Computed values

* Si2H6 adsorbed on bare CoSi2(111), ending in a Si-Co-Si trilayer, coverage 0.91 per nm², intact: r²SCAN+rVV10 (remark: at best metastable, as a reacted form is lower in r2SCAN+rVV10) work function change on adsorption -0.04 eV
* methylated amorphous SiO2 (a model of SiOCH), with 2.8 Si-CH3 and 1.4 OH per nm², reaction O-H* + Hf(NMe2)4 → O-Hf(NMe2)3* + HNMe2 (Hf(NMe2)4 = tetrakis(dimethylamido)hafnium), 1.45 nm² cell, gas at 10 Pa: transition-state theory on rev-vdW-DF2//r²SCAN+rVV10 (remark: this method missed its lab check on sticking probabilities; an upper limit; no saddle was found; one patch of a glass that a learned potential made; the slab may have a lower form) log10 of the reaction probability per collision (250 °C) 0.0
* non-crystalline In-Zn oxide of metal composition In:Zn = 1:1, Zn atom (bonded to 4 O; 3.51 Å from the defect) at interstitial H (charge -1; as a hydroxyl; nearest metals In at 2.6 Å, Zn at 2.6 Å, In at 2.6 Å, Zn at 2.7 Å and In at 2.9 Å): r2SCAN meta-GGA (remark: such values missed their lab check; a learned potential made the glass; it may ionize in a larger cell; metals trap two of the electrons, and in HSE06 such forms are almost never as stable as charge +1) quadrupole coupling C_Q of ⁶⁷Zn 11.1 MHz, field-gradient asymmetry η 0.45
* Ga,F-codoped polar orthorhombic ZrO$_{2}$ (Pca2₁) with Ga on 12.5% of cation sites and F on 6.25% of anion sites, stress-free, one quasi-random Zr28Ga4O60F4 cell: HSE06 hybrid DFT (remark: not checked against measurements) lattice constant a 5.312 Å, lattice constant b 5.028 Å, lattice constant c 5.081 Å